Simulation summary

| compound | case | method | remark | result |
|---|---|---|---|---|
| gas-phase reaction Sc(NCO)3 → Sc(NCO)2 + NCO | - | a collision-limit estimate on r²SCAN-D4//PBE0-D3(BJ) | not checked against measurements | upper bound on log10(k∞/s⁻¹) at 200 °C -36.4; upper bound on log10(k∞/s⁻¹) at 300 °C -26.7; upper bound on log10(k∞/s⁻¹) at 400 °C -19.9 |
| a free-standing (11-20) film of 6 cation layers cut from α (corundum, R-3c) Al2O3 | indexed on a 4.8 × 4.8 × 13.0 Å cell, in-plane lattice relaxed, with areas as cut, bare | r²SCAN+rVV10 | not checked against measurements | cation layer 1 effective coordination number (layers numbered from the surface, mean of top and bottom) 4.5; cation layer 2 effective coordination number (layers numbered from the surface, mean of top and bottom) 5.7; cation layer 3 effective coordination number (layers numbered from the surface, mean of top and bottom) 5.8 |
| amorphous In<sub>2</sub>O<sub>3</sub> | O atom (bonded to 4 In; 3.79 Å from the defect) (the higher in coupling of 2 such) at an O vacancy holding two H (charge 0; as two H on metals; the missing O was bonded to 4 In; nearest metals In at 2.0 Å, In at 2.2 Å, In at 2.3 Å, In at 2.6 Å and In at 3.7 Å) | LAK on r²SCAN geometries | such values missed their lab check; a learned potential made the glass; the sign means little, as η is near 1 | ¹⁷O quadrupolar coupling constant C_Q 1.44 MHz |
| decomposition of chemisorbed or physisorbed CH<sub>3</sub>CH<sub>2</sub>CH<sub>2</sub> to surface-bound CH<sub>3</sub>CH<sub>2</sub>CH and H on N/Ti-terminated TiN(100) | - | r²SCAN+rVV10//rev-vdW-DF2 | not checked against measurements | reaction energy for separately adsorbed reactants and products 1.37 eV |